DFT results

cubic IrRhSnZn (1 1 0) [F-43m, cubic], 4.4 Å slab; HSE06; work function Φ: 4.8 eV
rhombohedral MgNi4P2 (11-20) [R-3m, rhombohedral], 3.8 Å slab; PBEsol; calculated energy band gap: 0.0 eV
cubic BaIr2 [P4_332, cubic], Si_Ir, substitution level 1/16; rev-vdW-DF2 (remark: doubtful: it includes the strain energy of another functional's geometry); ΔE_sub: -1.0 eV
trigonal Ca2Pd6Sn (0001) [P-3m1, trigonal], 17.9 Å slab; LDA; work function Φ: 5.0 eV
ordered W0.25Mo0.75SeTe, neutral Mo_Se (site 3 of 4) in a sheet, simulation box of 72 atoms; r2SCAN+D3(BJ)-ATM (remark: doubtful: the cell isn't fully relaxed); net spin magnetisation per cell: 2 μB; maximum atom-resolved spin moment: 1.600 μB
orthorhombic MgS3Zn2 [Cmc2_1, orthorhombic]; PBEsol+D3 (remark: doubtful: it includes the strain energy of another functional's geometry); formation energy per atom: -1.1 eV/atom
rhombohedral copper chromium disulfide (11-20) [R3m, rhombohedral], 6.9 Å slab; SCAN; net magnetization: 0.8 μ_B/atom
orthorhombic CoO3Pt [Cmmm, orthorhombic]; PBEsol; average volume per atom: 10 Å³/atom
orthorhombic ordered Mg0.5Cd0.5Se0.25Te0.75 [Pmm2, orthorhombic], neutral V_Cd (next to 2 Se and 2 Te), simulation box of 32 atoms; HSE06; average outward breathing displacement of the defect's nearest neighbours: -0.338 angstrom; maximum atomic displacement in the host lattice: 0.812 angstrom
MgY4Zn2Al [R-3m], Sc substituting for Y (14-fold site), 1 in 16; PBEsol; density of states N(E) averaged over approximately E_F ± 0.4 eV: 0.863 states/eV per atom
InScAl2O6 [Cm]; HSE03; calculated energy band gap: 3.6 eV
In2Ga2SSe3 [Pm]; HSEsol; calculated direct band gap: 1.475 eV
Cr2MnO8Ta, slab model of the (010) surface, thickness ≈ 10 Å, indices referred to the ordered cell, S substituted for the outermost O; PBEsol (remark: doubtful: the cells may differ in a second way, such as a distortion that only some of them made, so their differences needn't come from the stated change); work function Φ: 5.6 eV
trigonal Al3Zn2 [P-3m1, trigonal]; r2SCAN; formation energy per atom: 0.1 eV/atom
SnC [R-3m]; LDA; average volume per atom: 16 Å³/atom
orthorhombic HfSeTi2 (0 1 0) [Cmcm, orthorhombic], 14.6 Å slab; HISS; work function Φ: 3.5 eV
tetragonal Co4Mn3Pt [P-4m2, tetragonal], Fe_Co (site 2 of 3), substitution level 1/16; SevenNet-l3i5 (machine-learned potential); ΔE_sub: -0.1 eV
Zn3AsCl3 [Pm]; HSE06; calculated largest energy gap near the Fermi level: 2.120 eV; calculated HOMO-LUMO energy gap ΔE_HL: 2.120 eV
orthorhombic O5TiV2 (0 0 1) [Cmcm, orthorhombic], 4.9 Å slab; r2SCAN+D3(BJ)-ATM (remark: doubtful: the result may have an error that comes from the set-up or the analysis); maximum atom-resolved spin moment: 1.431 μB
orthorhombic Al5BaZn2 (1 0 0) [Immm, orthorhombic], 4.2 Å slab; GAM; calculated energy band gap: 0.0 eV
orthorhombic ordered InP0.2As0.8 [Imm2, orthorhombic]; r2SCAN; average volume per atom: 28 Å³/atom
cubic Ca4Ir [Pm-3m, cubic], neutral V_Ca (2-fold site), simulation box of 40 atoms; r2SCAN; average outward breathing displacement of the defect's nearest neighbours: -1.007 angstrom; maximum atomic displacement in the host lattice: 1.510 angstrom
monoclinic BiNbZr3 (1 0 0) [C2/m, monoclinic], 10.9 Å slab; HSEsol; calculated energy band gap: 0.0 eV
tetragonal AgFeI4 [I-4, tetragonal], neutral V_Ag, supercell size: 30 atoms, reference: pure elements; HSE06 (remark: not the ground state; doubtful: it includes the strain energy of another functional's geometry); E_f: 1.5 eV